Within r²SCAN+rVV10, Cl on Sb's site in Al4Sb3As in P-43m (an ordered alloy) is found to have a minimum Cl–Al interatomic distance in charge state +2 of 2.43 angstrom, a displacement of Cl from the lattice site in charge state +2 of 0.40 angstrom, a minimum Cl–Al interatomic distance in charge state 0 of 2.35 angstrom and a displacement of Cl from the lattice site in charge state 0 of 1.06 angstrom.

The band of the umbrella of CH3 bonded to Mo and Si (mixed with the antisymmetric deformation of CH3 bonded to Mo and Si; 3 modes per cell) at the reacting site after the step SiMe3(NMe2) → SiMe3* + NMe2* on clean Mo(110) (1.1 nm² cell) was studied in DFT-PBEsol (remark: such values missed their lab check in r2SCAN+rVV10; the product may have lower forms), where its intensity-weighted mean harmonic frequency equals 1281 cm-1.

Within r²SCAN+rVV10, one CO molecule in a-TiSi₂O₆ (at one cell's bottleneck, in a ring of 3 Ti, 3 Si and 6 O atoms, centred 2.06 Å from the nearest atom of the undisturbed glass, closest contact C to O 2.52 Å) (remark: a learned potential made the glass) is found to have a hop length of 7.2 angstrom, a maximum host-atom displacement between the endpoints of the migration step of 0.3 angstrom, an activation energy for that single hop out of the shallower well (coarser computational settings) of 0.95 eV and a hopping barrier for that one jump from its deeper minimum, using coarser settings of 1.23 eV.

The reaction Sn-O + H2O → Sn-OH + H-O of one molecule with one Sn-O bond in a-SnO₂ (at one 2.22 Å bond picked as typical, with the attacked Sn bonded to 7 O, and the leaving O to 3 Sn at angles of 113° and 139° to the bond) was studied in r²SCAN+rVV10 (remark: a learned potential made the glass), where its calculated Eg (Γ point, unreacted cell without the molecule) equals 1.05 eV and its calculated supercell band gap at Γ with the unreacted molecule nearby equals 1.05 eV.

Within RPBE//r²SCAN+rVV10, the removal of one surface atom as Zr(g) on O/ZrN(100) with 4.8 O atoms nm⁻² adsorbed on the originally clean surface (0.84 nm² cell) (remark: not checked against measurements; a rebuilt layer, which a real surface needn't reach; an upper bound) is found to have a ΔE_rem (minimum over sites found, any ligands supplied by the surface) of 9.44 eV.

Ni(CH₂CHCH₂)(ads) + H(ads) → Ni(ads) + CH₃CHCH₂(ads) on Al-terminated Ni₂Al₃(101̄1) was studied in harmonic transition-state theory on rev-vdW-DF2 (remark: this method missed its lab check on barriers; the surface itself rearranges; the saddle is only one stage's, and another may be higher; a lower minimum than the products' lies just after the saddle; DFT didn't follow the whole path), where its log10(k_rev/s⁻¹) at 300 °C, per site at unit coverages equals 2.7.

Within rev-vdW-DF2, the elementary step HCOOH* ⟶ HCOO* + H* on a Ru(0001) surface precovered with trimethylenemethane, C(CH2)3, at 2.9 nm⁻² (1.02 nm² cell, tmm: trimethylenemethane) (remark: this method missed its lab check on clean surfaces' barriers; the barrier may be too high, as the path starts above the reactants' lowest state) is found to have an activation barrier relative to the adsorbed reactant of 0.44 eV, an activation barrier for the back reaction starting from separately adsorbed products of 1.39 eV and a coverage-induced shift of the transition-state energy from its clean-surface value, both relative to the gas phase of 0.45 eV.

the oxidation of the Si-C bond in Si(OH)₂F-CH₃ (a low-k organosilicate cluster model) by HO₂⁻ in aqueous solution (3 further explicit waters, etchant at 1 mol/L, multistep oxidation) was studied in ωB97M-V/SMD//B3LYP-D4 (remark: this method missed its lab check; probably too high, as this functional overestimates saddles with a long O-O bond), where its effective activation Gibbs energy at 25 °C (maximum rise above the lowest preceding minimum, reactants included) equals 127.5 kJ/mol, its log10 of the Eyring rate constant per bond (s⁻¹) at 25 °C and 1 M etchant equals -9.5 and its decimal logarithm of the second-order Eyring rate coefficient per bond in dm³ mol⁻¹ s⁻¹ at 25 °C and infinite dilution equals -6.8.

Within r²SCAN ΔSCF, an O atom (neighbours Ga at 1.87 Å (which has 4 O), Zn at 1.94 Å (4 O), Zn at 2.02 Å (4 O), Zn at 2.06 Å (4 O)) in amorphous Ga-Zn-O with Ga:Zn = 1:2 (defect-free, quenched sample 6) (remark: not checked against measurements; a learned potential made the glass) is found to have a ΔBE(O 1s) relative to the O mean in the defect-free film of 0.48 eV.

A substitutional Sn dopant neighboring a substitutional N dopant (Sn_Ge–N_Ge) in diamond-cubic germanium (in its lowest form at each charge) was studied in DFT-r2SCAN, where its (+/0) level relative to the valence band maximum equals 0.03 eV, its ∂(ε(+1/0) − E_VBM)/∂P equals 12 meV/GPa and its ∂(E_CBM − ε(+1/0))/∂P equals 34 meV/GPa.

An O atom (bonded to 3 Ga at 1.82 to 1.89 Å) in amorphous Ga2O3 (defect-free, quenched sample 8) was studied in DFT-r2SCAN (remark: such values missed their lab check; a learned potential made the glass), where its oxygen-17 quadrupolar coupling C_Q equals 4.85 MHz and its electric-field-gradient (EFG) asymmetry η equals 0.68.

He migration by the interstitial mechanism in Co in Fm-3m (ferromagnetic) was studied in PBEsol + harmonic transition-state theory on rescaled RPBE geometries and vibrations (remark: not checked against measurements; most of the impurity would be trapped at vacancies, so a measured diffusivity would be lower), where its base-10 logarithm of the diffusivity D (m²/s) at 100 °C equals -8.7, its base-10 logarithm of the diffusivity D (m²/s) at 400 °C equals -7.6, its base-10 logarithm of the diffusivity D (m²/s) at 800 °C equals -7.2, its activation energy for diffusion from the Arrhenius slope at 400 °C equals 0.18 eV and its log₁₀[D₀/(m² s⁻¹)] at 400 °C equals -6.3.

Within DFT-HSE06, a substitutional Se dopant neighboring a substitutional In dopant (Se_Si–In_Si) in diamond cubic silicon in Fd3̄m (in its lowest form at each charge) is found to have a change in defect formation energy at -1.5% volumetric strain under hydrostatic deformation, charge state 0 of 140 meV, a change in defect formation energy at +1.5% volumetric strain under hydrostatic deformation, charge state 0 of -140 meV, a strain-induced change in formation energy of the defect in charge state 0, most favourable orientation, (001) biaxial strain of -2% of 191 meV, a strain-induced change in formation energy of the defect in charge state 0, most favourable orientation, (001) biaxial strain of +2% of -283 meV, a ΔE_form (-1% strain, uniaxial stress ∥ [110], q = 0, most stable orientation) of 32 meV and a ΔE_form (+1% strain, uniaxial stress ∥ [110], q = 0, most stable orientation) of -86 meV.

An ordered monolayer of the sulfonic acid C18H38O3S (R-SO3H → RSO3* + H*, R = octadecyl, H* on a surface anion) on bare tetragonal SrTiO3(001), SrO-ended (2.2 molecules per nm², 2 per cell) was studied in optB88-vdW on rev-vdW-DF2 geometries (remark: this kind of calculation missed its lab check; such changes were mostly too negative), where its ΔWF upon coating (vacuum-level offset, band bending not included) equals 1.64 eV.

Within DFT-HSE06, near-interfacial O_i defect in an a-HfO₂/a-In₃GaZn₂O₈ stack (5.1 Å into the amorphous HfO2 from interface 1, bonded to 2 Hf + 1 O at charge 0, bonded to 3 Hf at charge -2) (remark: one site in one model) is found to have an integrated spin density in charge state -1 of 1 μ_B, an O–Hf bond length, the shortest bond of the O atom, in charge state -1 of 2.149 angstrom, a net atomic charge on the O atom from IAO population analysis, charge state -1 of -0.50 e and a peak single-atom spin from Hirshfeld population analysis, on O, in the -1 charge state of 0.70 μ_B.

Within RPBE + harmonic transition-state theory on rescaled rev-vdW-DF2 geometries and vibrations, Cl migration toward the interior of Al₃Sc at its Al/Sc-terminated (111) facet (1.1 Cl atoms/nm², from its most stable site on the surface to that 2.15 to 4.3 Å deep) (remark: not checked against measurements; the saddle leads to a state with a displaced host atom) is found to have a log₁₀(k/s⁻¹) at 200 °C of -43.8, a log₁₀(k/s⁻¹) at 300 °C of -34.1 and a log₁₀(k/s⁻¹) at 400 °C of -27.3.

Within DD-PBE0 on HSE06 geometries, Y on Ti's site in rutile TiO2 in P42/mnm (charge 0, spin 1/2, about C1 symmetry, nucleus: Ti with 6 O at 1.83 to 2.11 Å, 2.11 Å from the atom with the most spin) (remark: the sign means little, as η is near 1) is found to have a ⁴⁷Ti quadrupolar coupling constant of -18.0 MHz.

the reaction RuF₅* → RuF₄* + F* on Al-terminated RuAl(100) precovered with 5.6 CH₃ per nm² (1.07 nm² cell) was studied in harmonic transition-state theory on optB88-vdW//rev-vdW-DF2 (remark: the same calculation in rev-vdW-DF2 missed its lab check on clean surfaces' barriers; the layer rearranges into a higher form than its reference, and a lower one may exist), where its log10(kf/s⁻¹) at 200 °C equals 7.7, its log10(kf/s⁻¹) at 300 °C equals 8.7, its log10(kf/s⁻¹) at 400 °C equals 9.4 and its log10(k_rev/s⁻¹) at 300 °C, per site at unit coverages equals -6.3.

An O atom (bonded to 1 Ga and 2 Zn; 3.39 Å from the defect) at interstitial H (charge -1; as a hydroxyl; nearest metals Zn at 2.6 Å, Ga at 2.6 Å, Zn at 2.7 Å, Zn at 2.8 Å and Ga at 2.9 Å) in amorphous Ga-Zn-O with Ga:Zn = 1:1 was studied in LAK on r²SCAN geometries (remark: such values missed their lab check; a learned potential made the glass; metals trap two of the electrons), where its oxygen-17 quadrupolar coupling C_Q equals 3.99 MHz.

Within DFT-r2SCAN, diffusion of the pair of substitutional Mn and a vacancy on Rh sites along the Σ3 (111)[1-10] symmetric tilt grain boundary in CsCl-type RhAl (remark: not checked against measurements; a path might leave an antisite behind) is found to have an Em along [11̄0] of 2.44 eV, an Em along [112̄] of 2.44 eV, a lowest-direction migration energy relative to bulk of -1.25 eV and a migration barrier in the easiest direction minus the bulk's, plus the segregation energy of -2.17 eV.

A C atom (bonded to 3 H and C; one of 6 alike) of intact adsorbed 2,2,6,6-tetramethyl-3,5-heptanedione (enol) on hydroxylated monoclinic HfO2(-111), with 2.3 terminal OH and 2.3 bridging OH per nm² (coverage 0.57 per nm²) was studied in HSE06 ΔSCF on r²SCAN+rVV10 geometries (remark: its lab check passed, but had no case like this; at best metastable, as a reacted form is lower), where its C 1s binding energy (referenced to the vacuum level of the adsorbate-free surface, calibrated to one measured line) equals 290.16 eV.

An O atom (neighbours Zn at 1.86 Å (which has 4 O), Zn at 1.98 Å (3 O), In at 2.07 Å (5 O); 2.67 Å from the defect) at interstitial H (charge -1; as H on metal; nearest metals Zn at 1.6 Å, In at 2.2 Å, Zn at 2.4 Å, Zn at 3.1 Å and In at 3.3 Å) in amorphous In-Zn-O with In:Zn = 1:2 was studied in DFT-r2SCAN (remark: not checked against measurements; a learned potential made the glass; usually not the lowest form at this charge; without the cell's charged background, about 0.2 eV higher per unit of positive charge; with the core hole its sign may differ), where its initial-state O 1s core-level shift (CLS) from the mean O binding energy in the defect-free film equals -0.55 eV and its change in the atom's initial-state O 1s binding energy on introducing the defect equals -0.53 eV.

Within r²SCAN on r²SCAN+rVV10 geometries, a surface Ga atom (bonded to 3 As, and to Cl of the adsorbate; 0.4 Å below the adsorbate-free surface's top heavy atom) beside reacted Si2Cl6 (split into Cl5Si2 (on As) and Cl (on Ga)) on bare In0.5Ga0.5As(110) (coverage 0.69 per nm²) (remark: the alloy is an ordered stand-in; other products may be lower) is found to have a ground-state partial charge on Ga from Bader analysis of 0.94 e and a QTAIM charge of Ga in the presence of the core hole, including the hole's charge of 0.94 e.

Within DFT-r2SCAN, an O atom (bonded to 2 Ga and 1 Zn; to 2 Ga and 2 Zn without the defect; 1.88 Å from the defect) at an O vacancy holding two H (charge +2; as one H on metal and a hydroxyl; the missing O was bonded to 3 Ga; nearest metals Ga at 1.8 Å, Ga at 2.0 Å, Ga at 2.2 Å, Ga at 3.1 Å and Zn at 3.6 Å) in amorphous Ga-Zn oxide (Ga:Zn = 5:1) (remark: not checked against measurements; a learned potential made the glass; without the cell's charged background, about 0.2 eV higher per unit of positive charge; with the core hole its sign may differ) is found to have an initial-state O 1s core-level shift (CLS) from the mean O binding energy in the defect-free film of 0.66 eV and a change in the atom's initial-state O 1s binding energy on introducing the defect of 0.46 eV.

Within DFT-r2SCAN, Ni_i at the C core of the vacancy-type Frank partial in silicon carbide (SiC) in P6₃mc (4H polytype, Burgers vector 1/4[0001], line along ⟨11-20⟩, fault plane (0001), lowest core structure found, one defect per 12.3 Å of line) is found to have a d_min(Ni–X) in bulk, X = any neighboring atom, charge state 0 of 1.98 angstrom, a Löwdin partial charge of Ni in the bulk for the 0 charge state of 0.68 e and a V_rel in bulk (charge state 0) of 8.6 Å³.

A Zn atom (neighbours O at 1.95, 1.97, 2.06 and 2.08 Å; nearest metal Ga at 3.05 Å; 3.1 Å from the defect) at an O vacancy (charge +2; the missing O was bonded to 1 In, 1 Ga and 1 Zn; nearest metals Ga at 2.0 Å, Zn at 2.3 Å, In at 2.8 Å, Ga at 3.1 Å and Zn at 3.1 Å) in amorphous phase of In-Ga-Zn-O with 1:4:1 cation stoichiometry was studied in DFT-r2SCAN (remark: not checked against measurements; a learned potential made the glass; includes a lasting rearrangement of the glass; without the cell's charged background, about 0.2 eV higher per unit of positive charge; with the core hole its sign may differ), where its initial-state Zn 1s core-level shift (CLS) from the mean Zn binding energy in the defect-free film equals 0.52 eV and its change in the atom's initial-state Zn 1s binding energy on introducing the defect equals 0.47 eV.

Ca incorporated on the Ti sublattice (Ca_Ti) in titanium carbide (TiC) in Fm3̄m (rich limits set by the pure elements or spontaneous vacancies, ignoring other compounds) was studied in PBEsol on r²SCAN geometries (remark: not checked against measurements), where its Ca impurity formation energy in the Ti-rich limit, referenced to bulk Ca equals 4.45 eV and its Ca impurity formation energy in the C-rich limit, referenced to bulk Ca equals 3.78 eV.

Within collision-limit rate theory on ωB97M-V//ωB97X-D3(BJ), the gas-phase proton-transfer reaction Hf(NH₂)₂I₂ + NH₃ → Hf(NH₂)₃I + HI (remark: this method missed its lab check on rates; no saddle was found, and the real rate may be far lower; a second search found a slower path, over a saddle) is found to have a log10 of an upper bound on the fraction of collisions that lead to reaction at 100 °C in the high-pressure limit of -10.7, a log10 of an upper bound on the fraction of collisions that lead to reaction at 200 °C in the high-pressure limit of -8.5, a log10 of an upper bound on the fraction of collisions that lead to reaction at 300 °C in the high-pressure limit of -7.0 and a log10 of an upper bound on the fraction of collisions that lead to reaction at 400 °C in the high-pressure limit of -5.9.

A Ga atom (bonded to 4 O; 3.59 Å from the defect) at interstitial H (charge -1; as H on metal; nearest metals Zn at 1.7 Å, Zn at 1.8 Å, Zn at 2.8 Å, Zn at 3.3 Å and Zn at 3.4 Å) in amorphous Ga-Zn-O with Ga:Zn = 1:5 was studied in DFT-r2SCAN (remark: not checked against measurements; a learned potential made the glass; usually not the lowest form at this charge; without the cell's charged background, about 0.2 eV higher per unit of positive charge; with the core hole its sign may differ), where its initial-state Ga 1s core-level shift (CLS) from the mean Ga binding energy in the defect-free film equals -0.04 eV and its change in the atom's initial-state Ga 1s binding energy on introducing the defect equals -0.10 eV.

Within PBEsol on r²SCAN geometries, diffusion of interstitial Os in hafnium nitride (HfN) in Fm3̄m (remark: not checked against measurements) is found to have a barrier to long-range 3D migration of 0.52 eV, a transition-state solution energy of Os, highest saddle, vs. elemental bulk Os of 11.40 eV, a relative energy of the true interstitial configuration, referenced to the most stable configuration with the atom on a host site of 0.08 eV and an activation energy for migration as a true interstitial, with no stop on a host atom's site of 0.44 eV.

Within RPBE on r²SCAN+rVV10 geometries, (001)-oriented polar orthorhombic Hf₀.₅Zr₀.₅O₂ (space group Pca2_1) between short-circuited (110)-oriented copper electrodes (8 cation planes thick, ordered alloy, fcc Cu strained to fit the film, abrupt single-domain model, polarization counted from cubic fluorite) (remark: the same calculation in r2SCAN+rVV10 missed its lab check; includes any change in the interface's bonding) is found to have a ΔφBn on switching P from pointing toward the electrode to pointing away from it of -0.45 eV.

Interstitial vanadium in rhodium silicide (RhSi) in Pnma was studied in optB86b-vdW on r²SCAN geometries (remark: not checked against measurements), where its heat of solution of V from bulk vanadium equals 2.94 eV.